Simulation summary

DFT (r2SCAN) predicts that a (104)-oriented tetragonal LaMn2Si2 surface (space group I4/mmm) has a surface energy of 1.31 J/m2.
r²SCAN+rVV10 gives a (100)-oriented beta-oxovanadium(IV) sulfate surface a surface energy of 0.71 J/m2.
DFT (r2SCAN) predicts that a (010)-oriented C-type aluminium metaphosphate surface (space group Cc) (remark: perhaps lowered by a distortion) has a surface energy of 1.67 J/m2.
DFT (r2SCAN) gives the (211) surface of Ga4SnSb2Se (space group I-4) a surface energy of 0.55 J/m2.
DFT (r2SCAN) predicts that a (001)-oriented monoclinic SrPbO2 surface (space group P21/c) has a surface energy of 0.44 J/m2.
DFT (r2SCAN) gives a (211)-oriented tetragonal CaCu2O4 surface (space group I41/a) (remark: may be polar) a surface energy of 1.40 J/m2.
r²SCAN+rVV10 predicts that a (041)-oriented orthorhombic Ca2Au3In5 surface (space group Cmc21) has a surface energy of 0.97 J/m2.
r²SCAN+rVV10 gives a (110)-oriented tetragonal Ag2AlBSe4 surface (space group I-4) a surface energy of 0.68 J/m2.
DFT (r2SCAN) gives a (122)-oriented orthorhombic CdInSbTe surface (space group Pmn21) a surface energy of 0.36 J/m2.
DFT (r2SCAN) gives a (01-15)-oriented rhombohedral ordered MgTe0.5Se0.5 surface (space group R3m) (remark: may be polar) a surface energy of 0.58 J/m2.
DFT (r2SCAN) predicts that a (210)-oriented cubic PdGa2 surface (space group Fm-3m) (remark: perhaps lowered by a distortion) has a surface energy of 1.03 J/m2.
When ZrO2 (tetragonal, P42/nmc) is measured, the mean surface energy is 0.9 J/m² (powder, nanostructure, surface enthalpy, nanocrystalline, area from XRD crystallite size, oxide melt solution calorimetry). r²SCAN+rVV10 predicts that the (001) surface of ZrO2 (space group P42/nmc) has a surface energy of 1.66 J/m2.
DFT (r2SCAN) gives a (010)-oriented orthorhombic Y2Rh3Ga5 surface (space group Ibam) a surface energy of 1.43 J/m2.
DFT (r2SCAN) gives a (121)-oriented orthorhombic Pb3SiO8 surface (space group Immm) a surface energy of 0.64 J/m2.
DFT (r2SCAN) predicts that a (121)-oriented orthorhombic SrNbO3 surface (space group Pnma) has a surface energy of 1.47 J/m2.
DFT (r2SCAN) predicts that a (0001)-oriented trigonal Ti3Ni4Al2 surface (space group P-3m1) (treated as non-magnetic) has a surface energy of 1.96 J/m2.
DFT (r2SCAN) predicts that a (211)-oriented tetragonal Nb2Co surface (space group I4/mcm) (treated as non-magnetic) has a surface energy of 2.58 J/m2.
r²SCAN+U+rVV10 predicts that the (01-12) face of rhombohedral MgTiF6 (magnesium fluorotitanate) (space group R-3) has a surface energy of 0.51 J/m2.
DFT (r2SCAN) gives the (210) surface of Cd2Ge2As3P (space group C2) a surface energy of 0.63 J/m2.
DFT (r2SCAN) gives a (130)-oriented orthorhombic Ti4AlN2 surface (space group Cmcm) a surface energy of 1.85 J/m2.
DFT (r2SCAN) gives a (011)-oriented orthorhombic La3Mg7Tl4 surface (space group Immm) a surface energy of 0.75 J/m2.
DFT (PBEsol) gives the (131) surface of Zr5N6 (space group C2/m) a surface energy of 1.32 J/m2.
DFT (r2SCAN) predicts that a (14-50)-oriented rhombohedral Bi6MgO12 surface (space group R-3) (remark: perhaps lowered by a distortion) has a surface energy of 0.20 J/m2.
DFT (r2SCAN) gives the (201) face of orthorhombic CaFe2O4 (monocalcium ferrite) (space group Pnma) a surface energy of 1.27 J/m2.